crystal; space group; system; theory; remark; result
Mg2Al2S5; P-3m1; Be on Al's site, in the growth that favours it most; r²SCAN+rVV10 with HSE06 band edges; further charges may be stable; E_form (EF at midgap) -0.18 eV
CaZnOS; P63mc; O vacancy; r²SCAN with HSE06 band edges; further charges may be stable; "transition level ε(+2/+1) measured from the VBM 1.40 eV; transition level ε(+2/+1) measured down from the CBM 2.64 eV; transition level ε(+1/0) measured from the VBM 1.78 eV; transition level ε(+1/0) measured down from the CBM 2.26 eV"
ZnBeSi2N4; I-4, tetragonal; beryllium antisite on the zinc site, in the growth that favours it most; r²SCAN with HSE06 band edges; "further charges may be stable; Its formation energy is below zero at every Fermi level, so either the crystal takes up this defect in bulk, or a competing phase that would limit it isn't listed"; energy of formation for net charge 0 with the electron chemical potential at the VBM -0.12 eV
CuNiO2; C2/m; (110) surface, ending in O over CuNi; r²SCAN+U; -; surface relaxation Δz of the outer O atoms (relative to the slab center, outward positive) -0.16 Å
LiGaCl4; P2_1/c, monoclinic; (100)-oriented surface, outermost layer Cl, subsurface Li; r2SCAN; -; surface relaxation Δz of the outer Cl atoms (relative to the slab center, outward positive) 0.02 Å
NaErO2; C2/c; Cl on O's site, site 8f at 0.21 0.44 0.21; r²SCAN with HSE06 band edges; "further charges may be stable; 4f levels left out"; "transition level ε(+1/0) measured from the VBM 5.25 eV; transition level ε(+1/0) measured down from the CBM 0.62 eV"
Sr2V0.25Ir0.75O4; I4/mmm, tetragonal; randomly substituted solid solution; HSE06; -; calculated Eg 0.72 eV
Ba2SrO3; Immm, orthorhombic; interstitial strontium; HSE06; further charges may be stable; "transition level ε(+2/+1) measured from the VBM 3.53 eV; transition level ε(+2/+1) measured down from the CBM 0.02 eV; transition level ε(+1/0) measured from the VBM 3.54 eV; transition level ε(+1/0) measured down from the CBM 0.00 eV"
zinc-blende GaAs; F-43m; Zn on Ga's site next to interstitial H; HSE06; -; "pairing energy (positive = bound) for p-type limit, EF = Ev 0.74 eV; pairing energy (positive = bound) for EF = Ev + Eg/2 0.74 eV; pairing energy (positive = bound) for n-type limit, EF = Ec -0.14 eV; pairing energy (positive = bound) for neutral defects 2.09 eV"
Sr3CuRhO6; C2/c, monoclinic; (11-1)-oriented surface, outermost layer Sr, subsurface Sr and 2 O, from the bulk band edges; r2SCAN; -; CBM depth below vacuum 2.46 eV
Ba2OTe; P4/nmm, tetragonal; hydrogen interstitial, in the growth that favours it most; r²SCAN+rVV10 with HSE06 band edges; -; "energy of formation for net charge +1 with the electron chemical potential at the VBM -0.93 eV; energy of formation for net charge -1 with the electron chemical potential at the VBM 3.17 eV"
BaCuF4; Cmc2_1, orthorhombic; -; r2SCAN; -; "distance between the nearest copper and fluorine atoms 1.88 Å; distance between the nearest barium and fluorine atoms 2.66 Å"